Computed values

[r²SCAN] Sr5LaMg6 [Immm]: volume = 36.0 Å³ per atom
[r²SCAN] rhombohedral Ba2NiRhZn6 [R-3m]: electrons per atom (filled shells, Zn 3d) = 10, band centre from the Fermi level (filled shells, Zn 3d) = -7.30 eV